Compound, Symmetry, Case, expt., Method, Result
AlIn2GaAs4, P-42m, -, -, PBE+D3, volume 25.9 Å³/atom
InGaP2, Pmn21, "(100) surface, 8.0 Å film", "bulk Ga0.5In0.5P (alloy, F-43m): band gap 1.92 eV (298 K, totally disordered alloy, near 1:1 Ga:In)", HSE06@PBE, calculated smallest direct gap 2.591 eV